{"formula": "CaNb2O6", "sg": "C2/m", "observed": "CaNb2O6 (orthorhombic, Pbcn): density 4.7 g/cm³ (single crystal, directly measured, not X-ray, direct density measurement)", "xc": "DFT (r2SCAN)", "density [g/cm³]": 4.31, "energy above competing phases [meV/atom]": 16, "cohesive energy [eV/atom]": 6.67}
{"formula": "PrRhO3", "sg": "Pnma", "xc": "r²SCAN+rVV10", "density [g/cm³]": 7.91, "energy above competing phases [meV/atom]": -73}
{"formula": "O8 Sn3 Zr1", "sg": "No. 13", "xc": "DFT (r2SCAN)", "density [g/cm³]": 6.61, "energy above competing phases [meV/atom]": 27, "cohesive energy [eV/atom]": 5.49}
{"formula": "NaVW2S6", "sg": "P63/mcm", "xc": "r²SCAN+rVV10", "density [g/cm³]": 5.43, "energy above competing phases [meV/atom]": 12, "cohesive energy [eV/atom]": 5.20}
{"formula": "Si2 W1", "sg": "No. 10", "observed": "Si2 W1 (tetragonal, I4/mmm): density 9.87 g/cm³ (theoretical density)", "xc": "DFT (r2SCAN)", "density [g/cm³]": 9.92, "energy above competing phases [meV/atom]": 27, "cohesive energy [eV/atom]": 6.05, "states at Fermi level [per eV per atom]": 0.04}
{"formula": "Ca3 In2 O4", "sg": "No. 164", "xc": "DFT (r2SCAN)", "density [g/cm³]": 4.64, "energy above competing phases [meV/atom]": 109, "cohesive energy [eV/atom]": 4.88}
{"formula": "Sc4TiNb4N2", "sg": "I4/mmm", "xc": "DFT (r2SCAN)", "density [g/cm³]": 5.73, "energy above competing phases [meV/atom]": 83, "cohesive energy [eV/atom]": 5.82, "states at Fermi level [per eV per atom]": 0.93}
{"formula": "ordered CdSb0.5As0.5", "sg": "No. 29", "xc": "r²SCAN+rVV10", "density [g/cm³]": 6.70, "energy above competing phases [meV/atom]": 5, "cohesive energy [eV/atom]": 2.24}